First-principles data

LAK ΔSCF on r2SCAN geometries run on metal-insulator-metal structure with Pt(111) electrodes and an amorphous SiO2 dielectric, Pt atom (bonded to 1 Si at 2.29 Å and 9 Pt at 2.69 to 3.01 Å; 0.3 Å outside the electrode's outer plane) in a stack (remark: atoms' shifts narrowly missed their lab check; one small model of the interface; the stack has a lower, rebuilt form) finished: core-level Pt 4f binding-energy shift (relative to the mean line inside the electrode) = 0.36 eV